First-principles data

Within PBEsol, ordered Ta0.5Nb0.5C [P-6m2] (remark: doubtful) is found to have a bulk resistivity at room temperature of 79 μΩ cm.